DFT results

At the r²SCAN+rVV10 with HSE06 band edges level, a SiO2(001) (I-42d)/Tl2PtCl6(111) (Fm-3m) stack, lattice match 3 shows a VBO (SiO2 relative to Tl2PtCl6) of -1.82 eV and a CBO (SiO2 relative to Tl2PtCl6) of 3.44 eV. According to r²SCAN+rVV10, a Cu(110) (Fm-3m)/Na3OCl(110) (Pm-3m) junction has a shortest nearest-neighbor distance across the interface of 1.99 Å and an interface dipole of 3.22 eV.